Calculated properties

Within GGA-PBE, an isolated sheet of YGdBr6 (under an in-plane biaxial strain of -1%) is found to have an ionization potential of 7.52 eV.
Sn3SSeTe (C2) (C2 configuration, 57% heteroatomic pairs) was studied in PET-OMat-S (machine-learned potential), where its mean atomic volume equals 28.8 Å^3/atom.
NaLiNbO2 (Cm) was studied in GGA-PBEsol, where its N(E) within ~0.4 eV of EF equals 0.315 states/eV per atom.
Within RPBE, NiFeB (Fmmm) ((100) biaxial strain, ε = -1.5%) is found to have a magnetization M of 0.63 μB per atom.